Computed values

ferroelectric o-phase (Pca21) Hf₀.₅Zr₀.₅O₂ (001) layer between two grounded W (110) contacts, 8 cation planes thick, ordered alloy, bcc W strained to fit the film, abrupt single-domain model, polarization counted from cubic fluorite, with Ti in place of all the outermost cations at its top interface, polarized toward the top interface | r2SCAN+rVV10 (remark: not checked against measurements) | P_z(film center)/P_z(bulk): 109 %
ferroelectric o-phase (Pca21) Hf₀.₅Zr₀.₅O₂ (111) layer between two grounded Ru (0001) contacts, 6 cation planes thick, ordered alloy, hcp Ru strained to fit the film, abrupt single-domain model, polarization counted from cubic fluorite, with Ta in place of all the outermost cations and 1/2 O added for each outermost cation at its top interface, polarized away from the top interface | r2SCAN+rVV10 (remark: not checked against measurements) | P_z(film center)/P_z(bulk): 127 %